Calculations on the reaction Ni(iPr-amd)2* → Ni(CH3CH(CH3)NC(CH2)NCH(CH3)CH3)(iPr-amd)* + H* on Ni/Si-terminated NiSi(111) precovered with 7.8 Ni per nm² (1.54 nm² cell, iPr-amd: N,N'-diisopropylacetamidinate) with harmonic transition-state theory on r2SCAN+rVV10//rev-vdW-DF2 (remark: the same calculation in rev-vdW-DF2 missed its lab check on clean surfaces' barriers; the surface itself rearranges; close to its periodic image, so may depend on the cell's size; may be too fast, as any rise to the separated fragments isn't counted) yield a log10 of the forward rate constant in s⁻¹ (200 °C) of 6.8, a log10 of the forward rate constant in s⁻¹ (300 °C) of 7.8, a log10 of the forward rate constant in s⁻¹ (400 °C) of 8.6 and a log10 of the reaction probability per collision from the gas (300 °C) of 0.0.
With harmonic transition-state theory on RPBE//rev-vdW-DF2, we obtain for the formation of acac* and O* from CH3C(O)2CHC(CH3)O* on the (100) surface of Ir (acac: acetylacetonate) a log10 of the forward rate constant in s⁻¹ (200 °C) of 12.5, a log10 of the forward rate constant in s⁻¹ (300 °C) of 12.7, a log10 of the forward rate constant in s⁻¹ (400 °C) of 12.8 and a log10 of the backward rate constant in s⁻¹ (300 °C, per site at unit coverages) of 6.7.
Calculations on the reaction W(CH3)6* → W(CH2)(CH3)5* + H* on Si-terminated tetragonal WSi2(112) precovered with 4.8 I per nm² (1.24 nm² cell) with harmonic transition-state theory on optB88-vdW//rev-vdW-DF2 (remark: the same calculation in rev-vdW-DF2 missed its lab check on clean surfaces' barriers; the surface itself rearranges; the layer rearranges into a higher form than its reference, and a lower one may exist; a lower path, on which other bonds change too, may exist; only an estimate, as no saddle converged; may be too fast, as any rise to the separated fragments isn't counted) yield a log10 of the forward rate constant in s⁻¹ (200 °C) of -13.0, a log10 of the forward rate constant in s⁻¹ (300 °C) of -8.7, a log10 of the forward rate constant in s⁻¹ (400 °C) of -5.6 and a log10 of the reaction probability per collision from the gas (300 °C, if the layer doesn't block it) of -20.9.
With harmonic transition-state theory on RPBE//rev-vdW-DF2, we obtain for Mo(PF3)2* dissociation to Mo(PF3)* + PF3* on β-Mo2N(001) (Mo/N termination) (remark: the barrier may be far too high, as the path may not begin at the reactant's lowest pose; no saddle, as the path falls straight to the products) a log10 of the forward rate constant in s⁻¹ (200 °C) of 6.8, a log10 of the forward rate constant in s⁻¹ (300 °C) of 7.9, a log10 of the forward rate constant in s⁻¹ (400 °C) of 8.7 and a log10 of the backward rate constant in s⁻¹ (300 °C, per site at unit coverages) of 8.0.
With harmonic transition-state theory on r2SCAN+rVV10//rev-vdW-DF2, we obtain for the reaction H2O* + Br* → HBr* + OH* on Mo/Si-terminated tetragonal MoSi2(110) (remark: the same calculation in rev-vdW-DF2 missed its lab check on barriers) a log10 of the forward rate constant in s⁻¹ (200 °C, per site at unit coverages) of 3.3, a log10 of the forward rate constant in s⁻¹ (300 °C, per site at unit coverages) of 4.8, a log10 of the forward rate constant in s⁻¹ (400 °C, per site at unit coverages) of 5.8 and a log10 of the backward rate constant in s⁻¹ (300 °C, per site at unit coverages) of 12.8.
With harmonic transition-state theory on RPBE//rev-vdW-DF2, we obtain for the reaction Hf(NH2)CpCl3* → HfCpCl3* + NH2* on Hf/N-terminated HfN(100) a log10 of the forward rate constant in s⁻¹ (200 °C) of -0.1, a log10 of the forward rate constant in s⁻¹ (300 °C) of 2.1, a log10 of the forward rate constant in s⁻¹ (400 °C) of 3.6 and a log10 of the backward rate constant in s⁻¹ (300 °C, per site at unit coverages) of 6.7.
With harmonic transition-state theory on rev-vdW-DF2, we obtain for the reaction Al(CH3CH(CH2)CH3)Cl* → AlCl* + CH3CH(CH2)CH3* on Al/Cu-terminated θ-CuAl2(101) (remark: this method missed its lab check on barriers) a log10 of the forward rate constant in s⁻¹ (200 °C) of 5.3, a log10 of the forward rate constant in s⁻¹ (300 °C) of 6.5, a log10 of the forward rate constant in s⁻¹ (400 °C) of 7.4 and a log10 of the backward rate constant in s⁻¹ (300 °C, per site at unit coverages) of 7.1.
With harmonic transition-state theory on optB88-vdW//rev-vdW-DF2, we obtain for the reaction MoI4* + Si* -> MoI3* + SiI* on silicon-terminated Mo3Si(110) precovered with 8.9 Si/nm² (surface cell area 1.35 nm²) (remark: the same calculation in rev-vdW-DF2 missed its lab check on clean surfaces' barriers; may be too fast, as any rise to the separated fragments isn't counted) a log10 of the forward rate constant in s⁻¹ (200 °C, per site at unit coverages) of 7.4, a log10 of the forward rate constant in s⁻¹ (300 °C, per site at unit coverages) of 8.3 and a log10 of the forward rate constant in s⁻¹ (400 °C, per site at unit coverages) of 9.0.
With harmonic transition-state theory on r2SCAN+rVV10//rev-vdW-DF2, we obtain for the decomposition of (CH3)2NNH2* to CH3N(CH2)NH2* + H* on the (110) surface of molybdenum precovered with ethylbenzene at 1.7 molecules per square nanometer (1.75 nm² cell, PhEt: ethylbenzene) (remark: the same calculation in rev-vdW-DF2 missed its lab check on clean surfaces' barriers; the search may have missed a lower arrangement of the layer; may be too fast, as any rise to the separated fragments isn't counted) a log10 of the forward rate constant in s⁻¹ (200 °C) of 10.4, a log10 of the forward rate constant in s⁻¹ (300 °C) of 10.8 and a log10 of the forward rate constant in s⁻¹ (400 °C) of 11.1.
Calculations on the fragmentation of surface-bound Ni(CH3N(CH3)CH2C(CH3)O) into adsorbed atomic nickel and adsorbed CH3N(CH3)CH2C(CH3)O on the aluminum-terminated NiAl(100) facet with harmonic transition-state theory on r2SCAN+rVV10//rev-vdW-DF2 (remark: the same calculation in rev-vdW-DF2 missed its lab check on barriers; an earlier saddle may be higher) yield a log10 of the forward rate constant in s⁻¹ (200 °C) of 6.6, a log10 of the forward rate constant in s⁻¹ (300 °C) of 7.5, a log10 of the forward rate constant in s⁻¹ (400 °C) of 8.2 and a log10 of the backward rate constant in s⁻¹ (300 °C, per site at unit coverages) of 5.4.
Calculations on the reaction CH2CH* → C2H2* + H* on Al/Rh-terminated RhAl(110) precovered with 15.8 Al per nm² (1.01 nm² cell) with harmonic transition-state theory on rev-vdW-DF2 (remark: this method missed its lab check on clean surfaces' barriers; the surface itself rearranges) yield a log10 of the forward rate constant in s⁻¹ (200 °C) of 4.5, a log10 of the forward rate constant in s⁻¹ (300 °C) of 6.0, a log10 of the forward rate constant in s⁻¹ (400 °C) of 7.1 and a log10 of the backward rate constant in s⁻¹ (300 °C, per site at unit coverages) of 6.8.
Calculations on the reaction SiH3CH3* → SiH2CH3* + H* on Co/Si-terminated CoSi(100) precovered with 1.3 iPr-amd per nm² (1.56 nm² cell, iPr-amd: N,N'-diisopropylacetamidinate) with harmonic transition-state theory on RPBE//rev-vdW-DF2 (remark: it may split as it lands) yield a log10 of the forward rate constant in s⁻¹ (200 °C) of 11.5, a log10 of the forward rate constant in s⁻¹ (300 °C) of 11.8 and a log10 of the forward rate constant in s⁻¹ (400 °C) of 12.0.
Calculations on the reaction Ru(cymene)* → Ru* + cymene* on Ru(10-15) (cymene: p-cymene) with harmonic transition-state theory on RPBE//rev-vdW-DF2 (remark: an adsorbate's ring lies on the surface, and has nearly left its metal; DFT didn't follow the whole path; an earlier saddle may be higher) yield a log10 of the forward rate constant in s⁻¹ (200 °C) of 0.3, a log10 of the forward rate constant in s⁻¹ (300 °C) of 2.7 and a log10 of the forward rate constant in s⁻¹ (400 °C) of 4.3.
Calculations on the surface reaction CHCHCCHCCH* + O* ⟶ CHCCHCCHC* + OH* on the Rh(100) slab with harmonic transition-state theory on rev-vdW-DF2 (remark: this method missed its lab check on barriers) yield a log10 of the forward rate constant in s⁻¹ (200 °C, per site at unit coverages) of 0.8, a log10 of the forward rate constant in s⁻¹ (300 °C, per site at unit coverages) of 2.9, a log10 of the forward rate constant in s⁻¹ (400 °C, per site at unit coverages) of 4.3 and a log10 of the backward rate constant in s⁻¹ (300 °C, per site at unit coverages) of 2.9.
Calculations on the surface reaction MoCl4(ads) + SiI3(ads) → MoCl3(ads) + SiClI3(ads) on Si-terminated Mo5Si3(110) with harmonic transition-state theory on optB88-vdW//rev-vdW-DF2 (remark: the same calculation in rev-vdW-DF2 missed its lab check on barriers; a bond is so stretched that an adsorbate may be little more than its pieces; close to its periodic image, so may depend on the cell's size; the barrier may be far too high, as the path may not begin at the reactant's lowest pose; the path may not begin at the reactant's pose; only an estimate, as no saddle converged; further bonds break past the saddle) yield a log10 of the forward rate constant in s⁻¹ (200 °C, per site at unit coverages) of -8.3, a log10 of the forward rate constant in s⁻¹ (300 °C, per site at unit coverages) of -4.4 and a log10 of the forward rate constant in s⁻¹ (400 °C, per site at unit coverages) of -1.6.
Calculations on the reaction AlH2Cl* → AlH2* + Cl* on Al/Ru-terminated RuAl(110) with harmonic transition-state theory on rev-vdW-DF2 (remark: this method missed its lab check on barriers) yield a log10 of the forward rate constant in s⁻¹ (200 °C) of 1.4, a log10 of the forward rate constant in s⁻¹ (300 °C) of 3.3, a log10 of the forward rate constant in s⁻¹ (400 °C) of 4.7, a log10 of the backward rate constant in s⁻¹ (300 °C, per site at unit coverages) of 10.7 and a log10 of the reaction probability per collision from the gas (300 °C) of 0.0.